Computed values

We ran HSE12 on C<sub>2</sub>Nb<sub>4</sub>PZn (P-6m2) and found that its N(E) within ~0.4 eV of E<sub>F</sub> is 0.224 states/eV per atom. When Sb substituting for Ga in V2GaC (P63/mmc) (1 in 8) is calculated with DFT-LDA, the N(E) within ~0.4 eV of E<sub>F</sub> is 0.628 states/eV per atom. When Pd<sub>6</sub>TaTe (P4/mmm) is calculated with HISS, the N(E) within ~0.4 eV of E<sub>F</sub> is 0.327 states/eV per atom. We ran r2SCAN+rVV10+SOC on Ga<sub>B</sub> in BCaNi<sub>3</sub>Pd (P6/mmm) (sublattice concentration 1/6) and found that its N(E) within ~0.4 eV of E<sub>F</sub> is 0.563 states/eV per atom. When neutral v<sub>O</sub> (next to 2 Bi and 2 Cu) in Bi<sub>5</sub>Cu<sub>2</sub>O<sub>12</sub> (C2/m) (supercell of 38 atoms) is calculated with r2SCAN meta-GGA, the N(E) within ~0.4 eV of E<sub>F</sub> is 0.254 states/eV per atom, the spin polarization near E<sub>F</sub> is -13.14 %, the M<sub>tot</sub> per cell is 4.01 Bohr magnetons and the maximum spin magnetic moment on a single atom is 0.987 Bohr magnetons. We ran r2SCAN+SOC on P<sub>Te</sub> (next to 1 Ag and 3 Pt) in Ag<sub>3</sub>Pt<sub>3</sub>Te<sub>8</sub> (R-3m) (sublattice concentration 1/16) and found that its N(E) within ~0.4 eV of E<sub>F</sub> is 0.492 states/eV per atom. When BaCaLa<sub>2</sub>Rh (P4/mmm) is calculated with OFR2, the N(E) within ~0.4 eV of E<sub>F</sub> is 1.056 states/eV per atom. When L12 Pt3Ag (Pm-3m) is calculated with DFT-LDA, the N(E) within ~0.4 eV of E<sub>F</sub> is 0.917 states/eV per atom. When neutral Os<sub>Cl</sub> in a sheet of Cl<sub>2</sub>O<sub>2</sub>Os (supercell of 20 atoms) is calculated with r2SCAN meta-GGA, the N(E) within ~0.4 eV of E<sub>F</sub> is 0.610 states/eV per atom. We ran vdW-DF-cx on Al<sub>2</sub>FeMn<sub>4</sub>V (P4/mmm) (remark: doubtful) and found that its N(E) within ~0.4 eV of E<sub>F</sub> is 0.934 states/eV per atom, its spin polarization near E<sub>F</sub> is -28.77 % and its maximum spin magnetic moment on a single atom is 1.438 Bohr magnetons. When CoNi3Ge4 (Pm) is calculated with HSE06 hybrid DFT, the N(E) within ~0.4 eV of E<sub>F</sub> is 0.227 states/eV per atom. When Se<sub>P</sub> (4-fold site) in Ca<sub>2</sub>GaP<sub>3</sub>Pt<sub>7</sub> (F222) (sublattice concentration 1/12) is calculated with DFT (PBEsol) (remark: doubtful: it relaxed to a cell whose proportions differ from the given one's by over 8%), the N(E) within ~0.4 eV of E<sub>F</sub> is 0.321 states/eV per atom.